First-principles data

Q: What does r2SCAN+rVV10 give for the reaction Si-O + CH3OH → Si-OCH3 + H-O of one molecule with one Si-O bond in borophosphosilicate glass with three B and two P to 14 Si (modelled as Si28B6P4O75) (at one 1.61 Å bond picked as typical, with the attacked Si bonded to 4 O, and the leaving O to 2 Si at an angle of 137° to the bond) (remark: the glass is a bond-switching model)?
A: The zero-point correction to the energy of the molecule beside the bond before it reacts (relative to the free gas and the empty glass) is 0.12 eV and the zero-point correction to the reaction energy (from the free gas and the empty glass) is 0.07 eV.

Q: What does r2SCAN+rVV10 give for the reaction Si-O + NH3 → Si-NH2 + H-O of one molecule with one Si-O bond in a-Hf₂Si₂O₅N₂ (1.59 Å Si–O bond, the one site taken for a low TS, attacked Si neighbours 3 O and 1 N, leaving O neighbours 1 Si and 1 Hf, 132° to the bond) (remark: a learned potential made the glass; other bonds change too)?
A: The zero-point correction to the energy of the molecule beside the bond before it reacts (relative to the free gas and the empty glass) is 0.13 eV and the zero-point correction to the reaction energy (from the free gas and the empty glass) is 0.12 eV.

Task: estimate the r2SCAN+rVV10 result for the reaction Si-O + HCl → Si-Cl + H-O of one molecule with one Si-O bond in SiO₂ (amorphous, ordinary density, from bond switching) (one bond chosen for product stability, 1.63 Å long, coordination 4 O at the attacked Si and 2 Si at the leaving O, angle at that O 130°) (remark: the glass is a bond-switching model).
Answer: zero-point correction to the energy of the molecule beside the bond before it reacts (relative to the free gas and the empty glass) 0.06 eV and zero-point correction to the reaction energy (from the free gas and the empty glass) 0.13 eV

Task: estimate the r2SCAN+rVV10 result for the reaction Si-O + HCl → Si-Cl + H-O of one molecule with one Si-O bond in a-Si₄O₅N₂ (at one 1.64 Å bond selected for low transition-state and product energies, attacked Si coordinated by 3 O and 1 N, leaving O by 2 Si, Si–O–Si angle 94°) (remark: a learned potential made the glass).
Answer: zero-point correction to the energy of the molecule beside the bond before it reacts (relative to the free gas and the empty glass) 0.05 eV, zero-point correction to the transition-state energy (relative to the free gas and the empty glass) 0.08 eV and zero-point correction to the reaction energy (from the free gas and the empty glass) 0.15 eV

Q: What does r2SCAN+rVV10 give for the reaction Si-N + CH3OH → Si-OCH3 + H-N of one molecule with one Si-N bond in a-SiOCN (11 at.% H, Si₄₀O₄₀N₁₈C₁₀H₁₄ supercell) (cleavage of one typical 1.72 Å bond between the attacked Si (bonded to 2 O, 2 N) and N (bonded to 3 Si, at 122° and 127° to the cleaved bond)) (remark: the glass is a bond-switching model)?
A: The zero-point correction to the energy of the molecule beside the bond before it reacts (relative to the free gas and the empty glass) is 0.10 eV.

Q: What does r2SCAN+rVV10 give for the reaction Si-OH + HBr → Si-Br + H2O of one molecule with one Si-OH bond in amorphous SiO2 with one OH group to six Si (modelled as Si36O75H6) (at one 1.61 Å bond picked as typical, with the attacked Si bonded to 4 O, and the leaving O to 1 H and 1 Si at an angle of 125° to the bond) (remark: the glass is a bond-switching model)?
A: The zero-point correction to the energy of the molecule beside the bond before it reacts (relative to the free gas and the empty glass) is 0.05 eV and the zero-point correction to the reaction energy (from the free gas and the empty glass, with the by-product removed to the gas) is 0.04 eV.

Q: What does r2SCAN+rVV10 give for the reaction As-As + HCl → As-Cl + H-As of one molecule with one As-As bond in a-As₂Se₃ (at one typical 2.48 Å bond, attacked As bonded to 2 Se and 1 As, leaving As bonded to 2 Se and 1 As at 97° and 102° to the bond) (remark: a learned potential made the glass)?
A: The zero-point correction to the energy of the molecule beside the bond before it reacts (relative to the free gas and the empty glass) is 0.03 eV.

Task: estimate the r2SCAN+rVV10 result for the reaction Si-CH3 + HBr → Si-Br + CH4 of one molecule with one Si-CH3 bond in OSG network (SiCOH) of composition Si₃₀C₁₀O₅₅H₃₀ with a third as many CH3 groups as silicon atoms (at a typical Si–C linkage of 1.83 Å, target Si bonded to 3 O and 1 C, leaving C to 3 H and 1 Si, with Si–C–X angles of 110°, 110° and 112°) (remark: the glass is a bond-switching model).
Answer: zero-point correction to the energy of the molecule beside the bond before it reacts (relative to the free gas and the empty glass) 0.07 eV, zero-point correction to the transition-state energy (relative to the free gas and the empty glass) 0.04 eV and zero-point correction to the reaction energy (from the free gas and the empty glass, with the by-product removed to the gas) 0.08 eV

Q: What does r2SCAN+rVV10 give for the reaction Ge-S + HBr → Ge-Br + H-S of one molecule with one Ge-S bond in a-GeS₂ (one bond selected for low ETS, r = 2.35 Å, CN(attacked Ge) = 2 S, CN(leaving S) = 2 Ge, θ(Ge–S–Ge) = 83°) (remark: a learned potential made the glass)?
A: The zero-point correction to the energy of the molecule beside the bond before it reacts (relative to the free gas and the empty glass) is 0.03 eV, the zero-point correction to the transition-state energy (relative to the free gas and the empty glass) is 0.02 eV and the zero-point correction to the reaction energy (from the free gas and the empty glass) is 0.07 eV.

Q: What does r2SCAN+rVV10 give for the reaction Si-O + NH3 → Si-NH2 + H-O of one molecule with one Si-O bond in a-HfSiO₄ (for cleavage of an individual 1.59 Å Si–O bond chosen for a low-lying transition state, target Si bearing 4 O, departing O shared by 1 Si and 1 Hf, bridging angle 117°) (remark: a learned potential made the glass; other bonds change too)?
A: The zero-point correction to the energy of the molecule beside the bond before it reacts (relative to the free gas and the empty glass) is 0.14 eV.